{"formula": "La(BH4)3", "sg": "Fm-3c", "xc": "r²SCAN", "average electron effective mass [m_e]": 29.00}
{"formula": "LiSeH·H2O", "sg": "C2/m, no. 12", "xc": "r²SCAN+rVV10", "average electron effective mass [m_e]": 0.41}